Calculated properties

PBE0@PBE run on InGaAlP3(010) (space group Cm), 8.0 Å thick finished: calculated smallest direct gap = 2.996 eV